{"formula": "ordered Sr₀.₅Ca₀.₅ZnTeO₅", "sg": "C2, No. 5", "xc": "SevenNet-0 (machine-learned potential)", "V/N [Å³/atom]": 13.9}